Computed values

Within HSE06 on r²SCAN geometries, the 24 In atoms in InGaZnO4 (amorphous, low density, 5.53 g/cm³) (quenched, defect-free, sample ID 3) (remark: such values missed their lab check, which had only other elements; a learned potential made the glass) is found to have a mean absolute ¹¹⁵In NQCC (C_Q) over all In nuclei of 198 MHz, a mean absolute ¹¹⁵In quadrupolar coupling constant C_Q over the 9 sites coordinated by 5 O atoms of 229 MHz and a mean absolute ¹¹⁵In quadrupolar coupling constant C_Q over the 13 sites coordinated by 6 O atoms of 180 MHz. The 40 In atoms in non-crystalline In–Ga–Zn oxide with [In]:[Ga]:[Zn] = 5:1:3 (quenched, defect-free, sample ID 4) was studied in DFT-r2SCAN (remark: such values missed their lab check, which had only other elements; a learned potential made the glass), where its mean absolute ¹¹⁵In NQCC (C_Q) over all In nuclei equals 207 MHz, its mean absolute ¹¹⁵In quadrupolar coupling constant C_Q over the 18 sites coordinated by 5 O atoms equals 229 MHz and its mean absolute ¹¹⁵In quadrupolar coupling constant C_Q over the 22 sites coordinated by 6 O atoms equals 190 MHz. The 36 In atoms in non-crystalline In–Ga–Zn oxide with [In]:[Ga]:[Zn] = 2:1:1 (quenched, defect-free, sample ID 5) was studied in LAK on r²SCAN geometries (remark: such values missed their lab check, which had only other elements; a learned potential made the glass), where its mean absolute ¹¹⁵In NQCC (C_Q) over all In nuclei equals 197 MHz, its mean absolute ¹¹⁵In quadrupolar coupling constant C_Q over the 4 sites coordinated by 4 O atoms equals 289 MHz, its mean absolute ¹¹⁵In quadrupolar coupling constant C_Q over the 17 sites coordinated by 5 O atoms equals 199 MHz and its mean absolute ¹¹⁵In quadrupolar coupling constant C_Q over the 15 sites coordinated by 6 O atoms equals 171 MHz. The 12 In atoms in amorphous In-Ga-Zn oxide (In:Ga:Zn = 1:3:2) (defect-free, quenched sample 5) was studied in DFT-r2SCAN (remark: such values missed their lab check, which had only other elements; a learned potential made the glass), where its mean absolute ¹¹⁵In NQCC (C_Q) over all In nuclei equals 196 MHz, its mean absolute ¹¹⁵In quadrupolar coupling constant C_Q over the 7 sites coordinated by 5 O atoms equals 215 MHz and its mean absolute ¹¹⁵In quadrupolar coupling constant C_Q over the 5 sites coordinated by 6 O atoms equals 168 MHz. The 54 In atoms in a-InGaO (In:Ga = 3:1) (quenched, defect-free, sample ID 4) was studied in DFT-r2SCAN (remark: such values missed their lab check, which had only other elements; a learned potential made the glass), where its mean absolute ¹¹⁵In NQCC (C_Q) over all In nuclei equals 194 MHz, its mean absolute ¹¹⁵In quadrupolar coupling constant C_Q over the 20 sites coordinated by 5 O atoms equals 235 MHz and its mean absolute ¹¹⁵In quadrupolar coupling constant C_Q over the 33 sites coordinated by 6 O atoms equals 166 MHz. Within r²SCAN with semicore states, the 36 In atoms in non-crystalline In–Ga–Zn oxide with [In]:[Ga]:[Zn] = 3:1:2 (quenched, defect-free, sample ID 4) (remark: such values missed their lab check, which had only other elements; a learned potential made the glass) is found to have a mean absolute ¹¹⁵In NQCC (C_Q) over all In nuclei of 240 MHz, a mean absolute ¹¹⁵In quadrupolar coupling constant C_Q over the 16 sites coordinated by 5 O atoms of 266 MHz and a mean absolute ¹¹⁵In quadrupolar coupling constant C_Q over the 19 sites coordinated by 6 O atoms of 210 MHz. The 36 In atoms in a-InGaO (In:Ga = 1:1) (quenched, defect-free, sample ID 4) was studied in r²SCAN with semicore states (remark: such values missed their lab check, which had only other elements; a learned potential made the glass), where its mean absolute ¹¹⁵In NQCC (C_Q) over all In nuclei equals 235 MHz, its mean absolute ¹¹⁵In quadrupolar coupling constant C_Q over the 16 sites coordinated by 5 O atoms equals 248 MHz, its mean absolute ¹¹⁵In quadrupolar coupling constant C_Q over the 15 sites coordinated by 6 O atoms equals 218 MHz and its mean absolute ¹¹⁵In quadrupolar coupling constant C_Q over the 3 sites coordinated by 7 O atoms equals 170 MHz. The 24 In atoms in a-InZnO (In:Zn = 1:2) (quenched, defect-free, sample ID 2) was studied in LAK on r²SCAN geometries (remark: such values missed their lab check, which had only other elements; a learned potential made the glass), where its mean absolute ¹¹⁵In NQCC (C_Q) over all In nuclei equals 176 MHz, its mean absolute ¹¹⁵In quadrupolar coupling constant C_Q over the 10 sites coordinated by 5 O atoms equals 174 MHz and its mean absolute ¹¹⁵In quadrupolar coupling constant C_Q over the 12 sites coordinated by 6 O atoms equals 172 MHz. Within r²SCAN with semicore states, the 30 In atoms in non-crystalline In–Ga–Zn oxide with [In]:[Ga]:[Zn] = 5:1:6 (quenched, defect-free, sample ID 2) (remark: such values missed their lab check, which had only other elements; a learned potential made the glass) is found to have a mean absolute ¹¹⁵In NQCC (C_Q) over all In nuclei of 204 MHz, a mean absolute ¹¹⁵In quadrupolar coupling constant C_Q over the 14 sites coordinated by 5 O atoms of 237 MHz and a mean absolute ¹¹⁵In quadrupolar coupling constant C_Q over the 13 sites coordinated by 6 O atoms of 173 MHz. Within HSE06 on r²SCAN geometries, the 36 In atoms in a-InZnO (In:Zn = 1:1) (quenched, defect-free, sample ID 3) (remark: such values missed their lab check, which had only other elements; a learned potential made the glass) is found to have a mean absolute ¹¹⁵In NQCC (C_Q) over all In nuclei of 207 MHz, a mean absolute ¹¹⁵In quadrupolar coupling constant C_Q over the 15 sites coordinated by 5 O atoms of 233 MHz and a mean absolute ¹¹⁵In quadrupolar coupling constant C_Q over the 21 sites coordinated by 6 O atoms of 189 MHz. The 12 In atoms in non-crystalline In–Ga–Zn oxide with [In]:[Ga]:[Zn] = 1:4:1 (quenched, defect-free, sample ID 1) was studied in r²SCAN with semicore states (remark: such values missed their lab check, which had only other elements; a learned potential made the glass), where its mean absolute ¹¹⁵In NQCC (C_Q) over all In nuclei equals 234 MHz, its mean absolute ¹¹⁵In quadrupolar coupling constant C_Q over the 7 sites coordinated by 5 O atoms equals 240 MHz and its mean absolute ¹¹⁵In quadrupolar coupling constant C_Q over the 5 sites coordinated by 6 O atoms equals 225 MHz. The 28 In atoms in amorphous In-Ga-Zn oxide (In:Ga:Zn = 2:2:1) (defect-free, quenched sample 1) was studied in HSE06 on r²SCAN geometries (remark: such values missed their lab check, which had only other elements; a learned potential made the glass), where its mean absolute ¹¹⁵In NQCC (C_Q) over all In nuclei equals 207 MHz, its mean absolute ¹¹⁵In quadrupolar coupling constant C_Q over the 12 sites coordinated by 5 O atoms equals 220 MHz and its mean absolute ¹¹⁵In quadrupolar coupling constant C_Q over the 15 sites coordinated by 6 O atoms equals 190 MHz.